Calculated properties

When the gas-phase reaction GeH2(NMe2)2 → GeH(NMe2)2 + H is calculated with PBE0-D3(BJ), the ΔH_diss(298 K) of the bond is 320.9 kJ mol⁻¹ and the reaction entropy change at 298 K, 1 bar is 126 J/(mol K). When the aqueous equilibrium [Cu(H2O)6]²⁺ + C3H10N2 ⇌ [Cu(C3H10N2)(H2O)3]²⁺ + 3 H2O (ligand, in any protonation state: 1,3-diaminopropane) is calculated with ωB97M-V/SMD//B3LYP-D4 with 12 explicit outer waters (remark: this method missed its lab check; the method's mean absolute error on like measurements is 1.8 log units), the log10 of the complex formation constant at 25 °C is 13.9 and the standard free energy of reaction (ΔG°_r, 25 °C) is -79.5 kJ mol⁻¹. We ran RPBE at r2SCAN's lattice on the vacancy–hydrogen complex (V_O–H_i) in monoclinic hafnium dioxide (No. 14) (net charge -1, oxygen site of coordination number 4, defect symmetry C1) and found that its minimum H-Hf bond distance at the defect site is 1.975 Å. We ran ωB97M-V/SMD//B3LYP-D4 with 12 explicit outer waters on the aqueous-phase substitution reaction [Cu(H2O)4]⁺ + C2H3N → [Cu(C2H3N)(H2O)3]⁺ + H2O (ligand, in any protonation state: acetonitrile) (remark: this method missed its lab check; the method's mean absolute error on like measurements is 1.8 log units) and found that its log10 of the complex formation constant at 25 °C is 4.5 and its standard free energy of reaction (ΔG°_r, 25 °C) is -25.5 kJ mol⁻¹. We ran r2SCAN on an O atom (neighbours Ga at 1.81 Å (which has 3 O), Zn at 2.00 Å (4 O), Zn at 2.01 Å (4 O), Zn at 2.16 Å (4 O); 2.85 Å from the defect) at an O vacancy (charge +1; the missing O was bonded to 2 Ga and 1 Zn; nearest metals Ga at 1.6 Å, Zn at 1.8 Å, Ga at 2.1 Å, Zn at 3.4 Å and Zn at 3.4 Å) in amorphous Ga-Zn-O with Ga:Zn = 1:5 (remark: a learned potential made the glass; this form is never the stable one in HSE06) and found that its Ns↑ − Ns↓ in the atom's PAW sphere is 0.003 electrons and its p-projected spin density integrated over the atomic PAW sphere is 0.064 electrons. We ran transition-state theory on r2SCAN+rVV10 on dimethylbis(methylcyclopentadienyl)hafnium adsorbed on a-Al2O3 with an OH site density of 7.2 sites/nm² (2.22 nm² surface unit cell, gas-phase pressure of 10 Pa) (remark: not checked against measurements; includes a surface proton's move; one patch of a glass that a learned potential made; the slab has a lower form) and found that its base-10 logarithm of the equilibrium fractional coverage of the intact adsorbate at 250 °C, without reactions is -4.8. We ran HSE06 (relaxed in HSE06) on O_i in a-Ga-Zn-O (Ga:Zn = 1:2) (peroxide dumbbell when relaxed at charge 0, O–Ga 1.89 Å and O–Zn 2.03 Å at one end, O–Zn 2.05/2.23/2.24 Å at the other) (remark: a learned potential made the glass; not checked against measurements, and a related check on crystals missed; one site in one model) and found that its E_CBM - E(0/−) is 1.25 eV, its E_CBM - E(−/2−) is 1.51 eV, its E(0/2−) - E_VBM is 1.39 eV, its acceptor ionization energy (0/−) is 1.52 eV and its E(−/2−) - E_VBM is 1.26 eV. When an O atom (bonded to C and Ti; one of 4 alike) of gaseous tetraisopropoxotitanium (Ti(OiPr)4) (isolated molecule) is calculated with HSE06 ΔSCF on r2SCAN+rVV10 geometries, the O 1s ionization potential (IP, relative to vacuum, aligned to one experimental line) is 536.34 eV and the O 1s chemical shift referenced to the oxygen atom bonded to 2 H in the free H2O molecule is -3.56 eV. When a surface Ni atom (bonded to 6 Al and 4 Ni, and to Se of the adsorbate; level with the adsorbate-free surface's top heavy atom) beside intact adsorbed H2Se on bare NiAl (110) substrate (surface coverage 1.08 nm⁻²) is calculated with r2SCAN+rVV10 (remark: at best metastable, as a reacted form is lower), the smallest bonded Ni–Al distance is 2.50 Å, the longest Ni-Al bond distance is 2.54 Å, the shortest Ni–Ni bond length is 2.90 Å, the d_max(Ni–Ni) is 2.94 Å and the Ni(surface)-Se(adsorbate) bond distance is 2.41 Å. We ran binary-encounter-Bethe (BEB) theory on Hartree-Fock orbitals with an ωB97M-V threshold on gaseous HfCl3(NC4H8) (name: trichloro(pyrrolidino)hafnium) (remark: not checked against measurements; Hartree-Fock's electronic state may differ from DFT's) and found that its k_ion (Maxwellian electrons, kBT = 2 eV) is 4.1e-16 m³/s, its k_ion (Maxwellian electrons, kBT = 3 eV) is 3.8e-15 m³/s, its k_ion (Maxwellian electrons, kBT = 5 eV) is 2.8e-14 m³/s and its k_ion (Maxwellian electrons, kBT = 10 eV) is 1.6e-13 m³/s. We ran binary-encounter-Bethe (BEB) theory on Hartree-Fock orbitals with an ωB97M-V threshold on gaseous PCl (name: phosphorus monochloride) (remark: not checked against measurements) and found that its maximum total electron ionization cross section σ_max is 6.87 Å² and its energy of the electron-impact ionisation cross-section maximum is 62 eV. We ran r2SCAN-D4//ωB97X-D3(BJ) on the gas-phase ion-pair formation e⁻ + BaMe2 → BaMe⁺ + CH3⁻ + e⁻ (remark: not checked against measurements) and found that its Eth (thermochemical, 0 K) is 6.61 eV.